- Cu₂PS₅ in P1: r2SCAN+rVV10 total magnetic moment per atom 0.0 μ_B/atom
- zinc-blende GaP in F-43m, O on P's site next to O on P's site: HSE (remark: the host may rearrange around O_P–O_P(0)) pairing energy (O(P)⁰ + O(P)⁰ -> (O(P)-O(P))⁰, positive means attraction) 1.52 eV
- Heusler Co₂MnGa, (111) slab, top layer half a layer of Co, then Ga: r²SCAN E_vac − E_F 4.4 eV
- D023 MnPd₃ in I4/mmm, single cobalt impurity atom: r²SCAN (remark: it replaces Pd; with a chemical potential of -0.09 eV for the replaced atom) heat of solution with respect to the pure elemental solute 0.17 eV
- argyrodite Li₆O(PO₄)Br, (211) slab, top layer Li₂O₂, then O₂P (out of O₂PBr) and Li, from the bulk band edges: HSE CBM depth below vacuum 0.1 eV
- Cs2Te3 in Cmc21, As on Te's site, site 4a at 0 0.28 0.65: r2SCAN+rVV10 with HSE06 band edges number of singly occupied orbitals in the +1 charge state 0.00, number of singly occupied orbitals in the 0 charge state 1, number of singly occupied orbitals in the -1 charge state 0.00
- SrCr2O4 in Pmmn, (011) surface, ending in half a plane of O over Sr: r2SCAN+U avg. surface energy γ_s 1.43 J/m2, energy of occupied surface states above the valence band maximum 0.94 eV, bulk CBM minus lowest unoccupied surface-state energy 0.84 eV, mean tensile surface stress averaged over in-plane directions 1.2 N/m
- YPdSi in Pmmn, (010) slab, top layer 2 Y, then Pd: r²SCAN E_vac − E_F 3.1 eV
- rock-salt magnesium selenide in Fm-3m, V(Se): r2SCAN with HSE06 band edges (remark: further charges may be stable) E_ZPL (hole capture, initial charge +1) 1.88 eV, d_FC (hole capture, initial charge state +1) 0.70 eV, average phonon energy for hole capture in charge state +1 32 meV, lower limit of the Huang-Rhys parameter for hole capture at q = +1 21.8, classical activation energy for non-radiative capture of a hole by the defect with charge +1 0.50 eV, photoluminescence peak energy for radiative recombination of a valence-band hole with the defect in charge state +1 1.18 eV
- CaB5O8(OH)·H2O in P21/c, interstitial H, in the growth that favours it most: r2SCAN+rVV10 with HSE06 band edges formation energy ΔE_f with the Fermi level at the center of the bandgap 1.18 eV
- Ca₂Mg₂GeSi in P4mm, V(Si): HSE (remark: further charges may be stable) (+1/+2) thermodynamic transition level above the valence band edge 0.45 eV, (+1/+2) thermodynamic transition level below the conduction band edge 0.04 eV, (0/+1) thermodynamic transition level above the valence band edge 0.48 eV, (0/+1) thermodynamic transition level below the conduction band edge 0.01 eV
- CuAl₃As₂Se₂ in P-4m2, V(Al), Wyckoff 1d, x = 0, y = 0, z = 0.5, most favourable chemical potentials for this defect: r2SCAN with HSE06 band edges formation energy ΔE_f with the Fermi level at the center of the bandgap 2.41 eV
- Y₂VO₅ in C2/c, vacancy-mediated yttrium self-diffusion, ion charge: 3, path: the easiest that leads in all three directions: r2SCAN+U on a learned potential's paths energy barrier for 3D migration 2.49 eV
- La2NiGa10 in I4/mmm, Ga migration by the vacancy mechanism, path: the easiest: r2SCAN on a learned potential's paths migration barrier 0.24 eV
- ErMoO₄Cl in C2/m, Zr(Er): HSE (remark: further charges may be stable; 4f levels left out) (0/+1) thermodynamic transition level above the valence band edge 2.91 eV, (0/+1) thermodynamic transition level below the conduction band edge 0.85 eV
- SnS₂O₆F₂ in P2₁/c, (001) slab, top layer O, then O, S, F, O, F and Sn: r2SCAN+rVV10 specific surface energy 0.4 J/m2